First-principles data

Crystal	Symmetry	System	Method	Result
Zn4Ni3Pt	R3, #146	keeping the PtNi3Al4 lattice	LDA	density of states N(E) averaged over approximately E_F ± 0.2 eV 0.525 states/eV per atom
ordered Mg0.5Cd0.5WO3	Pmn2_1, #31	-3.6% biaxial strain in (010), no Poisson relaxation	PBEsol	mean biaxial stress (tension positive) -19.19 GPa